| compound | system | functional | remark | change in work function on coating [eV] |
|---|---|---|---|---|
| clean Cu(111) | ordered monolayer of the sulfonic acid C6H6O3S (R-SO3H → RSO3* + ½ H2, R = phenyl), packing density 5.21 molecules/nm², 2 per supercell | r2SCAN+rVV10 on rev-vdW-DF2 geometries | this kind of calculation missed its lab check; such changes were mostly too negative | -1.96 |